First-principles data

[HSE] ordered In0.5Al0.5P0.5Sb0.5 (space group P21/m, #11), (001) in-plane biaxial strain of +2%: density of states within about 0.2 eV of the Fermi level = 0.237 states/eV per atom, mean in-plane stress, positive in tension = 1.553 GPa
[WC] Nb4Mn (space group I4/m): density of states within about 0.2 eV of the Fermi level = 0.911 states/eV per atom
[GGA-PBEsol] Ru2Al3 (space group I4/mmm, #139), +1.5% uniaxial deformation along [100] (remark: doubtful: the average over energy may be far from the value at the Fermi level itself, and can even change the other way): density of states within about 0.2 eV of the Fermi level = 0.262 states/eV per atom
[GGA-PBEsol] SrAuBi (space group P-6m2, #187): density of states within about 0.2 eV of the Fermi level = 0.315 states/eV per atom, mean Fermi velocity = 3.991 10⁵ m/s, shear modulus (Hill average) = 19.68 GPa, Young's modulus (Hill average) = 51.83 GPa, elastic constant C11 = 108.9 GPa, elastic constant C12 = 68.60 GPa